DFT results

N$_{2}$O adsorbed on Rh(111) with a precoverage of 3.0 CH$_{2}$CHCH$_{2}$ nm⁻², lateral cell area: 1.01 nm² / rev-vdW-DF2 / nearest-neighbour N_ads–Rh_surf distance 1.99 Å / nearest-neighbour O_ads–Rh_surf distance 2.06 Å / N–N bond length in the adsorbate 1.21 Å / internal N-O bond length of the adsorbate 1.36 Å